First-principles data

[transition-state theory on r2SCAN+rVV10] TiSi2O6 glass, one H2O molecule (remark: not checked against measurements; a learned potential made the glass; may hold only below about 10^-4 Pa; uncertain by an order of magnitude or more; a real film may be far more permeable; in some cells one of the path's saddles is unconfirmed, so the barrier may be too low, or a lower path may be missing): log10 P (P in mol m⁻¹ s⁻¹ Pa⁻¹, dilute gas, 25 °C, median of 5 cells) = -18.1